First-principles data

orthorhombic PdSi [Pnma], Si vacancy (VSi) | PBEsol + transition-state theory with r²SCAN vibrations (remark: the same calculation in r2SCAN missed its lab check on diffusion in compounds) | log₁₀ of the defect's own diffusivity parallel to b (cm²/s, not multiplied by defect concentration) at 300 °C -10.4
the Si adatom on Si-terminated fluorite NiSi2(111), ideal cut, lowest-energy termination | RPBE + transition-state theory with r²SCAN vibrations (remark: the same calculation in r2SCAN missed its lab check on pure metals' adatoms; this ideal face wouldn't be stable in equilibrium) | log10 D_defect (cm²/s) at 300 °C -10.5
cubic Al2La [Fd-3m], Al vacancy (VAl) | r²SCAN + transition-state theory with r²SCAN vibrations (remark: this method missed its lab check on diffusion in compounds) | log10(D_defect / cm² s⁻¹) at 300 °C -10.1
orthorhombic TiSi [Pnma], Ti-Si divacancy | PBEsol + transition-state theory with r²SCAN vibrations (remark: the same calculation in r2SCAN missed its lab check on diffusion in compounds) | log₁₀ of the defect's own diffusivity parallel to b (cm²/s, not multiplied by defect concentration) at 300 °C -12.5
hexagonal Al3Y [P6_3/mmc], Y vacancy (VY) | RPBE + transition-state theory with r²SCAN vibrations (remark: the same calculation in r2SCAN missed its lab check on diffusion in compounds; a lower path may exist; an unusually large prefactor, for which the harmonic approximation is untested) | log10 of the defect diffusion coefficient along the c axis in cm²/s at 300 °C -27.1
trigonal Ni2Al3 [P-3m1], Ni on Al's site paired with one Al vacancy | r²SCAN + transition-state theory with r²SCAN vibrations (remark: this method missed its lab check on diffusion in compounds; its lowest form is Ni vacancy plus 2 × Ni on Al's site; a lower path may exist) | log10 of the defect diffusivity in the basal plane in cm²/s at 300 °C -14.6
tetragonal Al3Hf [I4/mmm], Hf on Al's site paired with one Al vacancy, D022 structure | r²SCAN + transition-state theory with r²SCAN vibrations (remark: this method missed its lab check on diffusion in compounds; its lowest form is Hf vacancy plus 2 × Hf on Al's site) | log10 of the defect diffusivity in the basal plane in cm²/s at 300 °C -17.9
the Ru adatom on Si-terminated CsCl-type RuSi(210), ideal cut, lowest-energy termination | RPBE + transition-state theory with r²SCAN vibrations (remark: the same calculation in r2SCAN missed its lab check on pure metals' adatoms; uses lower magnetic states in which it wasn't relaxed; this ideal face wouldn't be stable in equilibrium) | log10 of the single-defect diffusivity in the [001] direction in cm² s⁻¹ at 300 °C -12.6 | log10 surface mass diffusivity δD [cm³/s], stoichiometric crystal, [001] direction, 100 °C -37.5 | log10 surface mass diffusivity δD [cm³/s], stoichiometric crystal, [001] direction, 300 °C -27.7 | log10 surface mass diffusivity δD [cm³/s], stoichiometric crystal, [001] direction, 400 °C -24.9
cubic RuAl [Pm-3m], interstitial Al (Al_i) | PBEsol + transition-state theory with r²SCAN vibrations (remark: the same calculation in r2SCAN missed its lab check on diffusion in compounds; its lowest form is Al on Ru's site plus Ru interstitial; a lower path may exist; uses lower magnetic states in which it wasn't relaxed) | log10(D_defect / cm² s⁻¹) at 300 °C -4.9
the Sc vacancy on Al/Sc-terminated L12 Al3Sc(211), ideal cut, lowest-energy termination | PBEsol + transition-state theory with r²SCAN vibrations (remark: the same calculation in r2SCAN missed its lab check on pure metals' adatoms) | log10 of the single-defect diffusivity in the [01-1] direction in cm² s⁻¹ at 300 °C -17.8 | log10 surface mass diffusivity δD [cm³/s], stoichiometric crystal, [01-1] direction, 100 °C -42.6 | log10 surface mass diffusivity δD [cm³/s], stoichiometric crystal, [01-1] direction, 300 °C -30.4 | log10 surface mass diffusivity δD [cm³/s], stoichiometric crystal, [01-1] direction, 400 °C -27.0
Al adatom on an Os2Al3-type Ru2Al3(112) surface terminated by both Al and Ru atoms, ideal cut, lowest-energy termination | r²SCAN + transition-state theory with r²SCAN vibrations (remark: this method missed its lab check on pure metals' adatoms; a lower path may exist; uses lower magnetic states in which it wasn't relaxed; this ideal face wouldn't be stable in equilibrium) | base-10 logarithm of the defect diffusion coefficient (cm²/s) across [-110] at 300 °C -15.3
adsorbed Si atom on the mixed Si–Ti termination of C49-type TiSi2(001), ideal cut | r²SCAN + transition-state theory with r²SCAN vibrations (remark: this method missed its lab check on pure metals' adatoms; this ideal face wouldn't be stable in equilibrium) | base-10 logarithm of the defect diffusion coefficient (cm²/s) across [100] at 300 °C -15.3